Computed values

GGA-PBEsol predicts that Co_Fe in iron digermanide (I4/mcm) (on 1 of 8 sublattice sites) has a ΔE_sub of -0.09 eV.
r²SCAN predicts that Nb5VW4 (P4/mmm) has a V/N of 16.6 Å^3/atom.
r²SCAN gives CaInMg (Pnma) a N(E) within ~0.4 eV of E_F of 0.566 states/eV per atom.
r²SCAN predicts that Fe substituting for Cu in Au3Cu2 (I4/mmm) (1 in 10) has a lattice parameter a of 2.861 Å, a unit-cell edge length c of 18.59 Å, an average distance from the impurity site to the 12 nearest atoms of 2.754 Å and a per-atom volume change ΔV/V_0 of 0.391 %.
HSE gives Ga5Rh2 (001) (C2/c) (3.6 Å slab) (remark: doubtful: it includes the strain energy of another functional's geometry) a surface energy γ of 1.25 J/m2.
HLE17 predicts that a (10-10) film of Na3Ba3As2Bi (about 7 Å thick (on the ordered crystal's own axes), with Ca for the outermost Ba) has an ionization energy of 3.43 eV.
r²SCAN predicts that Ag_Pt^0 (site 3 of 4) in AgPt9V2 (P4/mmm) (supercell size: 24 atoms) has a N(E) within ~0.4 eV of E_F of 0.846 states/eV per atom, a spin polarisation in the vicinity of the Fermi level of 29.71 %, a total spin magnetic moment of the cell of 4.171 μ_B and a largest on-site spin moment of 1.538 μ_B.
MS-PBEl gives Al4AsBiP2 (I-4) a hole effective mass (harmonic mean over directions) of 0.281 m_e and a mixing energy relative to Al2PBi and Al2PAs in the I-42d structure of 24.58 meV atom⁻¹.
LDA predicts that As2CaCo2 (100) (P4/nmm) (4.0 Å slab) has a magnetization M of 0.18 Bohr magnetons per atom.
r²SCAN gives InNaSe2 (11-20) (R-3m) (6.0 Å slab) an ionization energy of 4.91 eV.
PBEsol+SOC gives TaCo5Al4 (P4/mmm) a N(E) within ~0.2 eV of E_F of 0.406 states/eV per atom.
r²SCAN predicts that V_Nb^0 in Mo3NbTa4 (Pmmm) (32-atom cell, μ_i = μ_i(pure element)) has a defect formation energy of 3.19 eV.